Calculated properties

Within r2SCAN ΔSCF on r2SCAN+rVV10 geometries, a surface Ga atom (bonded to 3 As, and to Cl of the adsorbate; 0.3 Å below the adsorbate-free surface's top heavy atom) beside the adsorbed product of the step HfCl4 → HfCl3* + Cl* on GaAs(110) (clean surface) (coverage 0.74 × 10¹⁴ cm⁻²) (remark: its lab check passed, but had no case like this; its calibration, in a metal, may not carry over; the product may have lower forms) is found to have a core-level Ga 2p3/2 binding energy (from the vacuum level of the adsorbate-free surface, calibrated to one measured line) of 1121.96 eV. Diffusion of interstitial Be in IGZO [P2/m] (with its cations ordered, path: the lowest for long-range travel along one line, charge +2) was studied in HSE (remark: not checked against measurements), where its migration barrier equals 1.14 eV. Within GGA-PBEsol, the Mo vacancy on Al-terminated A15 Mo3Al(111) (lowest-energy termination, no surface reconstruction) (remark: the same calculation in r2SCAN missed its lab check on pure metals' adatoms; its lowest form is Al vacancy plus 2 × Al on Mo's site plus Mo on Al's site; a lower path may exist; this ideal face wouldn't be stable in equilibrium) is found to have a migration barrier of 3.02 eV and a migration barrier counted from the lowest metastable state on its path of 2.18 eV. the gas-phase reaction WOCl3 → WCl3 + O was studied in r2SCAN+rVV10//PBE0-D3(BJ) (remark: not checked against measurements), where its reaction enthalpy at 298 K equals 692.0 kJ/mol. the reaction Ir(EtCp)* → Ir(cyclo[C(CHCH3)CHCHCHCH])* + H* on Si-terminated IrSi(011) (axes b < a < c) was studied in RPBE//rev-vdW-DF2 (remark: this method puts whole depositions too far uphill), where its reaction energy (each species adsorbed separately) equals 0.20 eV. Within HSE06 (relaxed in HSE06), molecular O<sub>2</sub> trapped interstitially in an amorphous In/Ga/Zn oxide, In:Ga:Zn = 4:1:1 (adjacent to a void, where the 0 charge state is a spin-triplet O<sub>2</sub> molecule with one O coordinated to In at 2.49 Å and the other to no cation, E<sub>F</sub> at the conduction band edge, with respect to gaseous O<sub>2</sub>) (remark: a learned potential made the glass; not checked against measurements, and a related check on crystals missed; without dispersion; one site in one model) is found to have a formation energy (charge -2) of 0.19 eV. the elementary step CH<sub>2</sub>C(C)C* + O* → CHC(C)C* + OH* on Ru(10-15) was studied in RPBE//rev-vdW-DF2 (remark: not checked against measurements), where its reaction energy (each species adsorbed separately) equals 1.03 eV. the first transition state in the aqueous cleavage of the Sn-O bond of Sn(CH3)(OH)2-OSn(OH)2CH3 (a cluster model of a tin-oxo resist) by HCl (3 further explicit waters, etchant at 1 mol/L, its parts already together, a path on which the metal first binds the new group; at this point: Sn-Cl forms and H transfer) was studied in B3LYP-D4/C-PCM, where its Sn-O distance (bond to the leaving group) equals 2.016 Å, its magnitude of the imaginary frequency equals 48 cm-1, its Sn-Cl distance (forming bond) equals 3.340 Å and its angle between the forming bond and the bond to the leaving group equals 87 degrees. Vacancy-assisted Fe migration in nickel monoaluminide [Pm-3m] (substituting for Al, as a complex with a vacant Al site) was studied in PBEsol on r2SCAN geometries (remark: not checked against measurements; activation energies built on it missed their lab check), where its migration barrier (in all three dimensions) equals 2.41 eV and its top of the highest hop in which the guest moves (above the lowest guest-vacancy pair) equals 2.41 eV. Within rev-vdW-DF2, a MoSSe monolayer stacked on a WSe<sub>2</sub> monolayer in the AbA CaC configuration with its Se-Mo-S planes running upward (stacking order: bottom → top, anions: uppercase, in-plane lattices: strained to match) (remark: not checked against measurements) is found to have a valence band maximum relative to the vacuum above of -6.008 eV and a conduction band minimum relative to the vacuum above of -4.753 eV. Within r2SCAN+rVV10, the band of the C-H stretch of CH bonded to three C (3 modes per cell) at the reacting site after the step C-H* + SiMe3(NMe2) → C-SiMe3* + HNMe2 on diamond(111), with one H on each top C atom (0.9 nm² cell) (remark: not checked against measurements; the product may have lower forms) is found to have an infrared intensity (per cell, field normal to the surface) of 0.0 km/mol. Within HSE06 + one-dimensional multiphonon theory, Co substituting for Al (CoAl) in B3 aluminum arsenide (total magnetization (μB): 2 for q = 0, 3 for q = -1) (remark: from an extrapolated curve; near or past the s-wave limit, so it only shows fast capture; such values missed their lab check badly, and real capture can be far faster) is found to have a direct multiphonon capture cross-section at 300 K (hole capture at charge -1) of 9.9e-14 cm², a direct multiphonon capture cross-section at 150 K (hole capture at charge -1) of 9.5e-14 cm², a direct multiphonon capture cross-section at 450 K (hole capture at charge -1) of 1.1e-13 cm², a direct multiphonon capture coefficient at 300 K (hole capture at charge -1) of 1.2e-06 cm³/s and an activation energy of the capture cross-section near 300 K (hole capture at charge -1) of 0.01 eV. the F_O defect in a-In-Ga-Zn-O with a cation ratio of In:Ga:Zn = 1:4:1 (charge +1, as a fluoride ion, with F bonded to Ga at 1.96 Å, In at 2.20 Å, Zn at 2.24 Å) was studied in r²SCAN (remark: a learned potential made the glass), where its highest harmonic wavenumber of the defect's atoms, with the host held equals 395 cm-1 and its Bader charge of that F equals -0.78 e. As measured, WC (P-6m2) has a = 2.906, c = 2.837 Å (WC type). Within r²SCAN, tungsten carbide [P-6m2] is found to have a lattice constant a of 2.917 Å and a lattice constant c of 2.839 Å. the β polymorph of Ga<sub>2</sub>O<sub>3</sub> (C2/m) with 6.3×10²⁰ tin atoms per cm³ in place of 1.67% of its gallium atoms (ordered neutral dopants, site CN = 6 (O neighbors), undoped-host lattice (r2SCAN), site sym. m, w/o SOC) was studied in TASK on r2SCAN geometries (remark: the same calculation in HSE06 missed its lab check), where its rise of the absorption edge (undoped host with as many electrons in rigid bands) equals 0.781 eV, its optical effective mass (undoped host with as many electrons in rigid bands) equals 0.406 m_e and its unscreened plasma energy (undoped host with as many electrons in rigid bands) equals 1.47 eV. Within r2SCAN+rVV10, perovskite-type SrSnO<sub>3</sub> (I4/mcm phase, (001) film, biaxial strain of -3%) (remark: not checked against measurements) is found to have a share of O in the valence band edge of 0.93, a share of Sn in the conduction band edge of 0.52 and a share of O in the conduction band edge of 0.44. A freestanding 1.04 nm (100) film of ruthenium aluminide [Pm-3m] (7-atomic-layer slab, Al termination on both surfaces, ordered O overlayer adsorbed on the upper one at a coverage of 5.6 atoms/nm², 300 K, current ∥ [010]) was studied in RPBE on rescaled r2SCAN geometries (remark: not checked against measurements), where its ballistic conductance per width (Fermi level shifted by -0.2 eV) equals 10.6 G₀/nm, its ballistic conductance per width (Fermi level shifted by -0.1 eV) equals 9.43 G₀/nm, its ballistic conductance per width (Fermi level shifted by +0.1 eV) equals 8.04 G₀/nm and its ballistic conductance per width (Fermi level shifted by +0.2 eV) equals 7.38 G₀/nm. Within harmonic transition-state theory on RPBE//rev-vdW-DF2, CH<sub>2</sub>CH* → C<sub>2</sub>H<sub>2</sub>* + H* on the Si-terminated NbSi<sub>2</sub>(10-12) surface (remark: the barrier may be far too high, as the path may not begin at the reactant's lowest pose) is found to have a log10 of the forward rate constant in s⁻¹ (200 °C) of 5.8, a log10 of the forward rate constant in s⁻¹ (300 °C) of 7.0, a log10 of the forward rate constant in s⁻¹ (400 °C) of 7.8 and a log10 of the backward rate constant in s⁻¹ (300 °C, per site at unit coverages) of 6.1. An ordered monolayer of the amine C6H7N (R-NH2 → RNH2*, R = phenyl) on pristine m-HfO<sub>2</sub>(001) (packing density 3.79 molecules/nm², 2 per supercell) was studied in rev-vdW-DF2 (remark: not checked against measurements), where its reaction energy per molecule (from the uncoated surface and the gas, negative if favourable) equals -1.67 eV and its reaction energy per area (from the uncoated surface and the gas, negative if favourable) equals -6.3 eV/nm². Within LAK + defect scattering theory, off-center substitutional Cl at the Ta site in tantalum disilicide [P6<sub>2</sub>22] (remark: not checked against measurements) is found to have a residual resistivity in the dilute limit (averaged over directions) of 65.0 μΩ cm per at.%. HfCl4 adsorbed on a full inhibitor layer of butylphosphonic acid (bound by BuPO3H2 + H* → PC4H10O3* + H2; 5.1 per nm²), less one molecule per cell, on Si(100)-(2×1) with H-Si-Si-H surface dimers (one H per dimer atom) (in-plane cell area 1.18 nm², pressure of the gas 10 Pa) was studied in transition-state theory on optB88-vdW//r2SCAN+rVV10 (remark: not checked against measurements; with estimated vibrations), where its log10 of the equilibrium fractional coverage by the intact molecule, ignoring reactions (250 °C) equals -3.0. The reaction N-H* + HfCp(NMe2)3 → N-Hf(C5H5)(NMe2)2* + HNMe2 (HfCp(NMe2)3 = (cyclopentadienyl)tris(dimethylamido)hafnium) at a full inhibitor layer of hexafluoroacetylacetone (enol) (bound by Hhfac + NH2* → C5HO2F6* + NH3; 1.7 per nm²) on a-Si<sub>3</sub>N<sub>4</sub> with 4.3 NH<sub>2</sub>/nm² and 4.3 NH/nm² (in-plane cell area 1.16 nm², pressure of the gas 10 Pa) was studied in transition-state theory on HSE06-D3(BJ)//r2SCAN+rVV10 (remark: not checked against measurements; a spectator ligand has slipped on or left its metal; an unconfirmed saddle; its edge-sharing tetrahedra may be unusually reactive; one patch of a glass that a learned potential made; the separated products may be too high; the slab has a lower form; with estimated vibrations), where its log10 of the net rate per site in s⁻¹, ignoring competing reactions (150 °C) equals -24.0, its log10 of the net rate per site in s⁻¹, ignoring competing reactions (250 °C) equals -20.2 and its log10 of the net rate per site in s⁻¹, ignoring competing reactions (350 °C) equals -17.7. the gas-phase abstraction MoCl4 + H → MoCl3 + HCl was studied in transition-state theory with Eckart tunneling on CCSD(T)//ωB97X-D3(BJ) (remark: not checked against measurements; overstated, as the saddle lies below the reactants; its basis overbinds saddles with such heavy atoms, so the barrier is probably too low), where its log10 of the rate constant in cm³ molecule⁻¹ s⁻¹ (100 °C, high-pressure limit) equals -10.0, its log10 of the rate constant in cm³ molecule⁻¹ s⁻¹ (200 °C, high-pressure limit) equals -10.1, its log10 of the rate constant in cm³ molecule⁻¹ s⁻¹ (300 °C, high-pressure limit) equals -10.1 and its log10 of the rate constant in cm³ molecule⁻¹ s⁻¹ (400 °C, high-pressure limit) equals -10.1. Within r2SCAN+rVV10, the etch step (*O)SiF3 + HF(g) → *OH + SiF4(g) (HF breaking the last Si-O back bond; once the site has reacted with 2 HF) on amorphous SiO<sub>2</sub> surface with 1.4 free OH/nm² (reaction site: Si, initial bonds to F: 1.56, 1.57 and 1.58 Å, to O: 1.59 Å, bond broken: 1.59 Å, cell area: 1.45 nm²) (remark: not checked against measurements; one patch of a glass that a learned potential made; one site of one small amorphous model; the surface is metastable, as it has a lower form) is found to have an adsorption energy before reaction (negative if bound) of -0.59 eV, a reaction energy (from the separated reactants to the separated products) of 0.00 eV, a reaction energy (from the separated reactants to the separated products, at the best site found) of -0.12 eV, a reaction energy (from the separated reactants to the adsorbed products, before desorption) of -0.30 eV and a desorption energy of the gaseous product of 0.31 eV. Within HSE, Se site substituted by OH in free-standing 2D 1T-ZrSe<sub>2</sub> (remark: such values missed their lab check) is found to have a transition level above valence band (+1/-1) of 0.92 eV, a transition level below conduction band (+1/-1) of 0.29 eV and a transition level relative to the vacuum level (+1/-1) of -5.26 eV. Within r2SCAN+rVV10//rev-vdW-DF2, Cl–Si bond scission of SiCl* to Cl* + Si* over Ir(111) (remark: the same calculation in rev-vdW-DF2 missed its lab check) is found to have an activation barrier from the adsorbed reactant of 1.12 eV. an added Cu atom in a-Si<sub>4</sub>O<sub>5</sub>N<sub>2</sub> (q = -1, E<sub>F</sub> = E<sub>g</sub>/2 above the VBM, average of the lowest-energy sites of all cells) was studied in DD-PBE0 on r2SCAN geometries (remark: not checked against measurements; a learned potential made the glass), where its solution energy (against a free Cu atom) equals -0.94 eV. The reaction Ga(CH3)3(g) + H* → Ga(CH3)2* + CH4(g) (exchange with a surface group; the molecule's C atom bonds to the surface group's H atom, and the rest of the molecule stays on the surface) at a surface N adatom on H-covered GaN(0001) surface with (2×2) periodicity and N adatoms (1.05 nm² surface cell) was studied in ωB97M-V//r2SCAN+rVV10 (remark: not checked against measurements; a lower path may exist), where its transition-state energy (relative to the separated reactants) equals 0.69 eV and its reverse barrier (from the adsorbed products) equals 1.87 eV. dissociative electron ionisation of an isolated AsHBr<sub>2</sub> molecule into AsHBr⁺, atomic bromine and 2 outgoing electrons was studied in PBE0-D3(BJ)//ωB97X-D3(BJ) (remark: not checked against measurements), where its thermochemical threshold energy at 0 K equals 11.43 eV. Al migration by the vacancy mechanism in Mo2C [Pbcn] (on Mo's site, paired with a vacancy of Mo, axes a < c < b) was studied in r²SCAN (remark: not checked against measurements; activation energies built on it missed their lab check), where its migration barrier (along [101]) equals 2.61 eV, its upper bound on the migration barrier (within the (010) plane) equals 2.64 eV, its upper bound on the migration barrier (in all three dimensions) equals 2.65 eV and its top of the highest hop in which the guest moves (above the lowest guest-vacancy pair) equals 2.39 eV. the gas-phase dissociation InH3(PMe3)⁻ (in loosely held pieces) → InH2(PMe3) + H⁻ was studied in ωB97M-V//ωB97X-D3(BJ) (remark: not checked against measurements; the ion is at best metastable; a dipole-bound anion wouldn't show in this basis), where its dissociation energy at 0 K equals 2.33 eV. the gas-phase reaction TiCp2Me2 → TiCpMe2 + Cp was studied in ωB97M(2)//PBE0-D3(BJ) (remark: not checked against measurements), where its bond dissociation enthalpy at 298 K equals 351.1 kJ/mol.